DFT results

[rev-vdW-DF2] bare Cu(111), ordered monolayer of the phosphonic acid C10H6F17O3P (R-PO(OH)2 → RPO3H* + ½ H2, R = 1H,1H,2H,2H-perfluorodecyl), 2.6 molecules per nm², 1 per cell (remark: this kind of calculation missed its lab check): SAM thickness (uncoated surface's top atom to molecules' top atom, H atoms excluded) = 13.0 Å